Computed values

| crystal | space group | functional | mean C Bader volume [Å^3] | mean H Bader volume [Å^3] | mean Te Bader volume [Å^3] | mean S Bader volume [Å^3] | mean Br Bader volume [Å^3] |
|---|---|---|---|---|---|---|---|
| C2H6TeSBr4 | P-1 | r²SCAN+rVV10 | 10.9 | 6.4 | 20.6 | 22.2 | 37.8 |